At the HSE06@PBE level, tetragonal ZrSnSe2S2 (space group P-4) (+0.8% (110) biaxial strain) shows a calculated smallest direct gap of 2.102 eV. At the HSE06 level, trigonal CsRbMgCrH6 (space group P3m1) (FM) shows a largest spin moment on one atom of 1.983 μB. At the LDA level, AgAlO2 (space group P63/mmc) (+2.4% biaxial strain in the (11-20) plane, other dimensions held) shows an energy relative to the unstrained cell of 18.06 meV/atom and a mean in-plane stress, positive in tension of 10.68 GPa. According to r²SCAN, tetragonal WNi2Si2 (space group I4/mmm) has a formation energy of -0.21 eV per atom. According to r²SCAN, monoclinic MgBeZn4S6 (space group Cm) (-2% axial strain in the [100] direction) has a volume of 18.9 Å³ per atom. According to BEEF-vdW, monoclinic CsRbK4Cl6 (space group C2/m) (remark: doubtful: it includes the strain energy of another functional's geometry) has a formation energy of -2.12 eV per atom. At the MACE-MPA-0 (machine-learned potential) level, cubic MnCoZn6 (space group Fm-3m) shows a formation energy of -0.02 eV per atom. At the LDA level, monoclinic MgHgS2 (space group Cm) (-2% (001) biaxial strain) shows an energy relative to the unstrained cell of 3.459 meV/atom and a mean in-plane stress, positive in tension of -1.175 GPa.